Calculated properties

When an orthorhombic (Pca2_1) Hf₀.₅Zr₀.₅O₂(001) ferroelectric capacitor with O-terminated RuO₂(100) electrodes at zero bias (8 cation planes thick, ordered alloy, rutile RuO2 strained to fit the film, abrupt single-domain model, polarization counted from cubic fluorite, with 1/2 O added and 1/2 H added for each outermost cation at its top interface, polarized away from the top interface) is calculated with r²SCAN+rVV10 (remark: not checked against measurements; sensitive to spin; the film became distorted at an interface), the electric displacement field in the film's middle is 28.6 μC/cm².